First-principles data

r2SCAN gives the point defect Ir_Si in β-Si3N4 [P63/m] (μ_tot(q = -1) = 2 μB, μ_tot(q = -2) = 1 μB) (remark: the spin is unsure; such energies were too low in their lab check) a vertical emission energy for radiative capture of an electron by the defect in charge state -1 of 0.84 eV, an E_abs for electron photoemission to the conduction band from q = -2 (vertical) of 2.44 eV, an Eem for hole capture at q = -2 (vertical, if radiative) of 2.55 eV and a vertical photoionisation energy for hole release from charge state -1 of 4.15 eV.
PBEsol gives the Al vacancy on Al/Mo-terminated A15 Mo3Al(100) (ideal cut, lowest-energy termination) (remark: the same calculation in r2SCAN missed its lab check on pure metals' adatoms; a lower path may exist; this ideal face wouldn't be stable in equilibrium) a migration energy along the faster of two perpendicular surface directions of 2.17 eV, an activation energy of diffusion, formation plus migration (along the faster of two perpendicular surface axes, stoichiometric crystal at 300 °C) of 4.59 eV, an activation barrier for surface hopping along the slower of two axes at right angles of 3.65 eV and an activation energy of diffusion, formation plus migration (along the slower of two perpendicular surface axes, stoichiometric crystal at 300 °C) of 6.07 eV.
HSE06 on r2SCAN geometries predicts that an O atom (bonded to 1 In, 1 Ga and 1 Zn; 1.87 Å from the defect) at interstitial H (charge -1; as a hydroxyl; nearest metals Ga at 2.4 Å, In at 2.6 Å, Ga at 2.7 Å, Zn at 2.8 Å and In at 3.3 Å) in amorphous InGaZnO4 (remark: such values missed their lab check; a learned potential made the glass; it may ionize in a larger cell; metals trap two of the electrons, and in HSE06 such forms are almost never as stable as charge +1) has a NQCC C_Q for ¹⁷O of 4.11 MHz.
r2SCAN gives W solute atom at the [001] symmetric tilt Σ5 (210) grain boundary in face-centred cubic Cu (solute at the Cu site with the most free volume, 1 atom per 0.86 nm²) (remark: this method missed its lab check) a segregation energy relative to a substitutional site in bulk Cu (negative = favorable segregation) of -0.32 eV.